When an isolated slab of 10 cation layers cleaved from bulk α-Ga2O3 (corundum, R-3c) along the (11-20) plane (indexed with a = 5.0 Å, b = 5.0 Å, c = 13.4 Å, no adsorbates) is calculated with LDA on r²SCAN+rVV10 geometries (remark: not checked against measurements), the surface formation energy (mean of both faces) is 1.76 J m⁻², the excess energy over the bulk β (C2/m) phase is 206.3 meV per cation, the ΔE of the parent bulk vs. β (C2/m) is -6.1 meV per cation and the abs(E_vac(top face) − E_vac(bottom face)) is 0.00 eV.

When a free-standing 2.12 nm thick (001) film of Os2Al3 (I4/mmm) (15 atomic layers, both faces Al-terminated and cut 1.26 Å above the next Os layer, 300 K, current along [110]) is calculated with RPBE on rescaled r²SCAN geometries (remark: not checked against measurements), the ballistic conductance per unit width for a Fermi level shift of -0.2 eV is 20.1 G₀/nm, the ballistic conductance per unit width for a Fermi level shift of -0.1 eV is 16.4 G₀/nm, the ballistic conductance per unit width for a Fermi level shift of +0.1 eV is 12.6 G₀/nm and the ballistic conductance per unit width for a Fermi level shift of +0.2 eV is 11.3 G₀/nm.

When the etch step (*Ge)2Ge(OH)2 + H2O(g) + H2O(g) → (*Ge)Ge(OH)3 + *GeH + H2O(g) (H2O breaking the Ge-Ge back bond, with a second H2O as the proton's relay; once the site has reacted with 1 H2O) on H/Ge(100)-(2×1) with H-Ge-Ge-H dimers (lateral cell size: 1.28 nm²) is calculated with transition-state theory on rev-vdW-DF2//r²SCAN+rVV10 (remark: r2SCAN+rVV10 missed its lab check on barriers), the log₁₀[k(25 °C)/s⁻¹] for reaction from the adsorbed complex is -22.0, the log₁₀[k(250 °C)/s⁻¹] for reaction from the adsorbed complex is -7.5 and the log₁₀[k(600 °C)/s⁻¹] for reaction from the adsorbed complex is 0.2.

When gaseous InMe2(OH) (name: hydroxodimethylindium) is calculated with G0W0@ωB97X-D3(BJ)//ωB97X-D3(BJ), the electron binding energy of occupied level 1, numbered downward from the highest with degenerate levels taken together is 9.7 eV.

When an O atom (in O3Ru; bonded to Ru) of reacted RuO4 (split into O2Ru (on Ge and Si), O (on Si) and O (on Ge and Si)) on Si0.5Ge0.5(100) passivated with OH on the Si end and H on the Ge end of every dimer, switching sides from one dimer to the next in the row (at a coverage of 0.82/nm²) is calculated with r²SCAN ΔSCF on r²SCAN+rVV10 geometries (remark: not checked against measurements; one random arrangement of the alloy; other products may be lower), the initial-state contribution to the O 1s core-level shift relative to O bonded to Ru in gas-phase RuO4 is -1.65 eV.

We ran r²SCAN with HSE06 band edges on Ar at an interstitial site in tetragonal AlInP2 (#115) (remark: the carriers may be the host's own; a lower state may be missing) and found that its (0/2+) charge transition level above the VBM is 0.56 eV and its (0/2+) charge transition level below the CBM is 1.70 eV.

We ran HSE06 hybrid DFT on Fe on Ga's site next to P on N's site in wurtzite GaN (P63mc) (charge 0, spin 5/2, about C3v symmetry, nucleus: Ga with 4 N at 1.94 to 1.96 Å, 4.8 Å from the atom with the most spin) and found that its ⁶⁹Ga nuclear quadrupole coupling eQV_zz/h is 5.05 MHz, its quadrupolar asymmetry parameter ηQ is 0.00, its ∫(ρ↑ − ρ↓) dV over the atom's Voronoi cell is 0.003 electrons, its net s-electron spin within the atom's projector augmented-wave sphere is 0.001 electrons and its PAW-sphere p spin population of the atom is 0.002 electrons.

When a surface Si atom (bonded to 3 N, and to O of the adsorbate; 2.1 Å below the adsorbate-free surface's top heavy atom) beside reacted O2 (split into O (on N) and O (on Si)) on amorphous Si3N4 slab with 4.3 F/nm² and 4.3 NH/nm² on its surface (at a coverage of 0.86/nm²) is calculated with r²SCAN+rVV10 (remark: one small patch, and a learned potential made the glass; the surface is metastable, as it has a lower form; other products may be lower), the smallest bond length d(Si–N) is 1.70 angstrom, the largest bonded Si–N distance is 1.73 angstrom and the bond length between surface Si and adsorbate O is 1.65 angstrom.